DFT results

r²SCAN+rVV10 predicts that HfI4 adsorbed on a full inhibitor layer of butylphosphonic acid (bound by BuPO3H2 + OH* → PC4H10O3* + H2O; 3.3 per nm²), less one molecule per cell, on amorphous HfO2 film surface with an areal OH density of 6.7/nm² (cell footprint 1.19 nm²) (remark: not checked against measurements; one patch of a glass that a learned potential made) has a molecular adsorption energy (negative if bound) of -1.53 eV.
HSE06-D3(BJ)//r²SCAN+rVV10 predicts that MoO2Cl2 adsorbed on a full inhibitor layer of bis(dimethylamino)dimethylsilane (bound by SiMe2(NMe2)2 + H* → SiC4H12N* + C2H7N; 2.3 per nm²), less one molecule per cell, on hydroxylated m-ZrO2(-111) slab carrying 4.5 bridging OH per nm² (cell footprint 1.33 nm²) (remark: not checked against measurements) has a molecular adsorption energy (negative if bound) of -3.01 eV.
optB88-vdW//r²SCAN+rVV10 gives tricarbonyl(trimethylenemethane)ruthenium adsorbed on a full inhibitor layer of ethanol (bound by EtOH → C2H5O* + ½ H2; 4.2 per nm²), less one molecule per cell, on bare platinum(111) (cell footprint 1.67 nm²) (remark: not checked against measurements) a molecular adsorption energy (negative if bound) of -0.79 eV.
r²SCAN+rVV10 gives tricarbonyl(trimethylenemethane)ruthenium adsorbed on a full inhibitor layer of bis(dimethylamino)dimethylsilane (bound by SiMe2(NMe2)2 → SiC4H12N* + C2H6N*; 1.3 per nm²), less one molecule per cell, on pristine C54-TiSi2(001) (cell footprint 1.57 nm²) (remark: not checked against measurements; the slab has a lower form) a molecular adsorption energy (negative if bound) of -2.14 eV.
rev-vdW-DF2//r²SCAN+rVV10 predicts that bis(ethylbenzene)molybdenum adsorbed on a full inhibitor layer of acetic acid (bound by AcOH → C2H3O* + O* + ½ H2; 3.9 per nm²) on bare molybdenum(110) (cell footprint 1.54 nm²) (remark: not checked against measurements; its electronic state is in doubt) has a molecular adsorption energy (negative if bound) of -1.10 eV.
optB88-vdW//r²SCAN+rVV10 predicts that tetrakis(tert-butoxo)hafnium adsorbed on a full inhibitor layer of 3-hexyne (bound by hexyne → C6H9* + ½ H2; 2.7 per nm²), less one molecule per cell, on bare copper(111) (cell footprint 1.48 nm²) (remark: not checked against measurements) has a molecular adsorption energy (negative if bound) of -1.37 eV.
ωB97M-V//r²SCAN+rVV10 gives bis(cyclopentadienyl)dihydridomolybdenum adsorbed on a full inhibitor layer of acetic acid (bound by AcOH + OH* → C2H3O2* + H2O; 5.4 per nm²), less one molecule per cell, on amorphous Al2O3 film surface with an areal OH density of 7.2/nm² (cell footprint 1.11 nm²) (remark: not checked against measurements; one patch of a glass that a learned potential made; the reference layer relaxed to a lower form; the slab has a lower form) a molecular adsorption energy (negative if bound) of -0.93 eV.
optB88-vdW//r²SCAN+rVV10 gives MoCl5 adsorbed on a full inhibitor layer of (dimethylamino)trimethylsilane (bound by SiMe3(NMe2) + H* → SiC3H9* + C2H7N; 2.8 per nm²), less one molecule per cell, on amorphous SiO2 film surface with an areal OH density of 4.1/nm² (cell footprint 1.45 nm²) (remark: not checked against measurements; one patch of a glass that a learned potential made; the slab has a lower form) a molecular adsorption energy (negative if bound) of -0.86 eV.
r²SCAN+rVV10 predicts that H2 adsorbed on a-TiO2 (4.1 OH/nm²) bearing O-MoCl4* from O-H* + MoCl5 → O-MoCl4* + HCl (cell footprint 1.46 nm²) (remark: not checked against measurements; one patch of a glass that a learned potential made) has a molecular adsorption energy (negative if bound) of -0.12 eV.
r²SCAN+rVV10 predicts that MoO2Cl2 adsorbed on Ru(0001) surface covered by a quarter monolayer of oxygen on hcp sites in a (2×2) pattern (cell footprint 1.01 nm²) (remark: not checked against measurements) has a molecular adsorption energy (negative if bound) of -2.50 eV.
ωB97M-V//r²SCAN+rVV10 predicts that bis(ethylcyclopentadienyl)ruthenium adsorbed on a full inhibitor layer of butanethiol (bound by BuSH + OH* → C4H9S* + H2O; 3.1 per nm²) on amorphous Ta2O5 with 4.7 OH per nm² (1.27 nm² cell) (remark: not checked against measurements; one patch of a glass that a learned potential made; the slab has a lower form) has a molecular adsorption energy (negative if bound) of -1.00 eV.
ωB97M-V//r²SCAN+rVV10 predicts that butanethiol adsorbed on GaN(0001) with a mixed 3:1 OH:H2O termination, one group on every top Ga atom (cell footprint 1.05 nm²) (remark: not checked against measurements; the polar slab has an unscreened field; the slab has a lower form) has a molecular adsorption energy (negative if bound) of -0.61 eV.
ωB97M-V//r²SCAN+rVV10 predicts that HfCl4 adsorbed on a full inhibitor layer of acetylacetone (enol) (bound by Hacac + NH2* → C5H7O2* + NH3; 3.4 per nm²) on a-Si3N4 surface bearing 4.3 NH2 groups and 4.3 NH groups per nm² (cell footprint 1.16 nm²) (remark: not checked against measurements; one patch of a glass that a learned potential made; the slab has a lower form) has a molecular adsorption energy (negative if bound) of -1.43 eV.
optB88-vdW//r²SCAN+rVV10 gives methoxytrimethylsilane adsorbed on bare TiN(100) surface (cell footprint 1.16 nm²) (remark: not checked against measurements) a molecular adsorption energy (negative if bound) of -0.99 eV.
optB88-vdW//r²SCAN+rVV10 predicts that MoCl5 adsorbed on a full inhibitor layer of acetylacetone (enol) (bound by Hacac + OH* → C5H7O2* + H2O; 2.8 per nm²), less one molecule per cell, on wurtzite CoO(0001) with 5.7 bridging OH per nm² (a model of cobalt's native oxide) (1.40 nm² cell) (remark: not checked against measurements; a surface atom is drawn up, over an unknown barrier; includes a rearrangement of the surface; its electronic state is in doubt; this method nearly closes the oxide's gap) has a molecular adsorption energy (negative if bound) of -4.37 eV.
r²SCAN+rVV10 gives GeH4 adsorbed on H-terminated Si(100)-(2×1), one H per surface dimer atom (cell footprint 1.18 nm²) (remark: not checked against measurements) a molecular adsorption energy (negative if bound) of -0.19 eV.